Cl abstraction from adsorbed SiCl₂N(C(CH₃)(NCH₃))(CH₃), giving SiClN(C(CH₃)(NCH₃))(CH₃)* and Cl*, on Ni/Si-terminated NiSi(010) (axes b < a < c) | r2SCAN+rVV10//rev-vdW-DF2 (remark: the same calculation in rev-vdW-DF2 missed its lab check) | activation energy from the adsorbed reactant 0.11 eV
decomposition of surface-bound Si₃H₈ to surface-bound SiH₃SiH₂SiH₂ and H on Si-terminated IrSi(011) (b < a < c) bearing an Si precoverage of 7.6 per nm², 1.57 nm² cell | r2SCAN+rVV10//rev-vdW-DF2 (remark: not checked against measurements) | reaction energy with each species adsorbed separately -1.27 eV
amorphous In-Ga-Zn oxide (In:Ga:Zn = 1:4:1), O atom (neighbours Ga at 1.88 Å (which has 4 O), Ga at 1.96 Å (5 O), Ga at 2.02 Å (5 O); 2.61 Å from the defect) at an O vacancy (charge +2; the missing O was bonded to 1 In and 2 Ga; nearest metals In at 1.8 Å, Ga at 2.2 Å, Ga at 2.5 Å, In at 3.2 Å and Ga at 3.5 Å) | r2SCAN ΔSCF (remark: not checked against measurements; a learned potential made the glass; includes a lasting rearrangement of the glass; without the cell's charged background, about 0.2 eV higher per unit of positive charge) | O 1s XPS binding energy shift vs. the mean over O atoms in the defect-free film 0.08 eV
the reaction SiCl4* → SiCl3* + Cl* on Si-terminated tetragonal WSi2(112) precovered with 2.4 O per nm², 1.24 nm² cell | rev-vdW-DF2 (remark: this method missed its lab check on clean surfaces' barriers; the layer has a lower arrangement that the search missed; counts from the reactant's rearranged layer; the top may be too high, as its layer is in a higher form than the reactant's) | transition-state energy relative to the gas-phase reactant 0.44 eV
β-Ga2O3 (C2/m), Fe on Ga's site next to Mg on Ga's site, charge -1, spin 5/2, on the Ga site with 6 O at a mean 2.00 Å and the Ga site with 6 O at a mean 2.00 Å, about C1 symmetry, nucleus: Mg with 6 O at 2.00 to 2.14 Å, part of the defect, 3.01 Å from the atom with the most spin | hybrid DFT (HSE06) | CQ(²⁵Mg) 4.24 MHz | quadrupolar asymmetry parameter ηQ 0.36 | Voronoi atomic spin population ρ 0.002 electrons | net s-electron spin within the atom's projector augmented-wave sphere 0.001 electrons
4H-silicon carbide (P6₃mc), V_{Si}–C_{Si}, on the hexagonal site of Si and the quasi-cubic site of Si, net spin 0 μB at charge 0 and 1 μB at charge -1, in a metastable form at charge -1 | hybrid DFT (HSE06) (remark: the spin is unsure; may be a broken-symmetry spin state) | mass-weighted structural difference ΔQ = (Σ mi ΔR_i²)^½ between charge states 0 and -1 0.83 amu^½ Å | maximum atomic displacement between charge states 0 and -1 0.13 angstrom
wurtzite GaN with Mg on 8.33% of the cation sites and Ta on 4.17% of the cation sites, stress-free, one quasi-random Ga42Mg4Ta2N48 cell, lowest unconstrained path found for polarization reversal in 48 formula units | DFT-LDA (remark: not checked against measurements) | energy barrier for polarization reversal 111.3 meV per formula unit
reaction of Ni(CH₂CHCH₂)₂ gas with 17 O₃ gas to form solid nickel, 6 CO₂(g), 17 O₂(g) and 5 H₂O(g) | rev-vdW-DF2 (remark: this method missed its lab check, putting depositions too far uphill) | reaction energy (electronic) -58.96 eV | ΔG_rxn (200 °C, each gas at 1 bar) -65.38 eV | ΔG_rxn (300 °C, each gas at 1 bar) -66.80 eV | ΔG_rxn (400 °C, each gas at 1 bar) -68.18 eV
amorphous indium-gallium oxide (1:5 In:Ga), Ga atom (neighbours O at 1.84, 1.87 and 1.87 Å; H at 1.62 Å; nearest metal Ga at 2.78 Å; 1.62 Å from the defect) at an O vacancy holding one H (charge +1; as H on metal; the missing O was bonded to 1 In and 2 Ga; nearest metals Ga at 1.9 Å, Ga at 2.1 Å, In at 2.2 Å, Ga at 3.6 Å and Ga at 3.6 Å) | r2SCAN ΔSCF (remark: not checked against measurements; a learned potential made the glass; without the cell's charged background, about 0.2 eV higher per unit of positive charge) | Ga 2p XPS binding energy shift vs. the mean over Ga atoms in the defect-free film 0.07 eV
A-lanthana, V_{O}–Al_{La}, charge -2, spin 1, on the O site with 4 La at a mean 2.39 Å, about C1 symmetry, nucleus: La with 6 O at 2.38 to 2.84 Å, with the most spin | hybrid DFT (HSE06) (remark: hardly checked against measurements for such a metal; the ground state is unsure; probably depends on the cell's size; the orbital term is left out, and may be large; the isotropic part lacks core polarization) | isotropic HFCC for lanthanum-139 37.5 MHz | b(¹³⁹La) (A∥ = a_iso + 2b) 7.03 MHz
α-cristobalite SiO₂(101) surface with 4.9 single silanol groups per nm², adsorbed product of the step O-H* + Sn(tBu)(NMe2)3 → O-Sn(tBu)(NMe2)2* + HNMe2, coverage 0.61 per nm² | r2SCAN on r2SCAN+rVV10 geometries (remark: the product may have lower forms) | adsorption-induced vacuum level shift ΔE_vac (relative to the surface without adsorbate) -1.09 eV
F-terminated monoclinic HfO₂(001) (7.6 bridging F/nm²), surface Hf atom (bonded to 4 O and 2 F, and to Cl of the adsorbate; 1.0 Å below the adsorbate-free surface's top heavy atom) beside intact adsorbed TiCl4, coverage 0.95 per nm² | PBEsol ΔSCF on r2SCAN+rVV10 geometries (remark: its lab check passed, but had no case like this; one of several forms of this termination; the surface is metastable, as it has a lower form; less sure for a transition metal in a compound) | Hf 4f7/2 core-level shift with respect to the substrate line 0.06 eV
In-Ga-Zn oxide (amorphous, 2:1:3 metal atomic ratio), Zn atom (with a share of the trapped electrons; neighbours O at 2.01, 2.05 and 2.09 Å; nearest metal In at 2.77 Å; 3.52 Å from the defect) at interstitial H (charge -1; as a hydroxyl; nearest metals Zn at 2.5 Å, In at 2.5 Å, Zn at 2.5 Å, Zn at 2.6 Å and In at 2.7 Å) | LAK ΔSCF on r2SCAN geometries (remark: not checked against measurements; a learned potential made the glass; it may ionize in a larger cell; metals trap two of the electrons, and in HSE06 such forms are almost never as stable as charge +1; without the cell's charged background, about 0.2 eV higher per unit of positive charge) | Zn 2p XPS binding energy shift vs. the mean over Zn atoms in the defect-free film -0.47 eV
GaAlSb2 (P-4m2), Br on Sb's site, an ordered alloy | hybrid DFT (HSE06) (remark: a charge may not be stable) | ZPL (h⁺ capture at q = +1) 0.83 eV | Franck–Condon shift for hole capture at charge +1 0.39 eV | mean phonon energy of the q → q + 1 hole-capture transition with q = +1 17 meV | Huang–Rhys factor S (lower bound, hole capture, q = +1) 23.1 | classical barrier ΔEb for non-radiative hole capture in the +1 charge state 0.13 eV | luminescence peak if a centre of charge +1 captures a hole radiatively 0.44 eV
GaN(101̄0) + 12.2 H/nm² (adsorbed on the bare surface), 0.99 nm² cell | HSE06//r2SCAN+rVV10 | VBM of the upper half of the slab vs. vacuum -6.67 eV | lowest unoccupied state in the upper half of the slab, referenced to the vacuum level -1.92 eV
the reaction OH* → H* + O* on Co/Si-terminated CoSi2(110) | r2SCAN+rVV10//rev-vdW-DF2 (remark: not checked against measurements) | reaction energy with each species adsorbed separately -0.66 eV
silver (Fm3̄m), Au substituting for Ag at the (111) coherent twin boundary | r2SCAN (VASP) (remark: this method missed its lab check; no larger than its uncertainty) | Δγ per 1% of sites (dilute random solution estimate) 0.0 mJ/m²
bare TiN(100), C atom (in C6H18N3Sn; bonded to 3 H and N; one of 6 alike) of the adsorbed product of the step Sn(NMe2)4 → Sn(NMe2)3* + NMe2*, coverage 0.86 per nm² | r2SCAN on r2SCAN+rVV10 geometries (remark: the product may have lower forms) | ground-state QTAIM charge of C 0.32 e | max–min spread in initial-state C 1s chemical shifts among like atoms 0.65 eV
gas-phase dissociative electron attachment e⁻ + TeMe(NiPr2) → Te(NiPr2)⁻ + CH3 | PBE0-D3(BJ)//ωB97X-D3(BJ) (remark: not checked against measurements) | thermodynamic threshold (T = 0 K) 0.57 eV
Ru at the Σ9 (114)[1-10] symmetric tilt grain boundary in fcc Cu, 0.92 solute atoms per nm² | RPBE (remark: the same calculation in r2SCAN missed its lab check; a lower structure may exist) | solute segregation energy from its most stable site in bulk Cu to the most favourable segregation site (negative for exothermic segregation) -0.11 eV
amorphous InGaZnO4 of low density (4.75 g/cm³), O vacancy holding one H (charge 0; as H on metal; the missing O was bonded to 2 In, 1 Ga and 1 Zn; nearest metals In at 1.9 Å, In at 2.5 Å, Zn at 2.6 Å, Ga at 2.9 Å and Zn at 3.4 Å) | HSE06 on r2SCAN geometries (remark: not checked against measurements; a learned potential made the glass; it may ionize in a larger cell; this form is never the stable one in HSE06) | root-mean-square width of the entire electron spin resonance spectrum arising from indium, gallium and hydrogen hyperfine interactions 114.7 mT | second-moment width √M2 of the full In, Ga and H ESR hyperfine envelope omitting the nucleus with the largest share of M2 33.9 mT | PR_spin (fraction of cell, ≈170 atoms) 0.028
rearranged form of amorphous Si₃N₄ with F and NH, after adsorbing 0.9 HF per nm², 1.16 nm² cell | r2SCAN+rVV10 (remark: a rebuilt layer, which a real surface needn't reach; one patch of a glass that a learned potential made) | mean net atomic charge (Bader) before modification, surface N that gains 1 added H neighbors -2.39 e | average Bader charge on surface N atoms with 1 added H, after surface modification -1.99 e | dbb(N–Si), mean over intact back bonds, before modification, surface N bonded to 1 added H 1.746 angstrom | mean bond distance from surface N carrying 1 added H to its back-bonded Si neighbors, intact bonds, after modification 1.720 angstrom
MnCl2(10-14), reaction MnBr* + Cl* → Mn vacancy + MnClBr(g) at a top Mn atom (originally bonded to 5 Cl), 1.58 nm² cell | RPBE//r2SCAN+rVV10 (remark: not checked against measurements) | etch product desorption energy 1.02 eV
wurtzite GaN with 4.17% of the anions replaced by As, stress-free, Ga48N46As2 cell | r2SCAN+rVV10 (remark: not checked against measurements) | unit-cell edge length a 3.210 angstrom | unit-cell dimension along the c axis 5.227 angstrom